DFT results

At the r2SCAN+rVV10 level, the (11-20) surface of trigonal Mg4CdSe5 in P3m1 shows a surface energy of 0.57 J/m2.